Calculated properties

tetragonal PbTiO3 (P4mm), interstitial F
functional: r²SCAN
remark: the guest may have taken a host atom's site; this charge state isn't settled
fluorine Bader net charge at a total defect charge of +3: -0.76 e

ordered Mg₀.₅Zn₀.₅O (Pmc2₁, No. 26), Fᵢ, atomically ordered alloy
functional: r²SCAN
remark: the guest may have taken a host atom's site
fluorine Bader net charge at a total defect charge of +1: -0.88 e

F substituting for N in a TiN(001)/monoclinic HfO₂(010)/TiN(001) stack carrying 7.5 extra O atoms per nm², interface 1, first electrode layer from the oxide, 5 titanium neighbours, N = 9.4×10¹³ cm⁻²
functional: GGA-PBEsol
remark: one site in one model
net Bader charge of the F atom: -0.80 e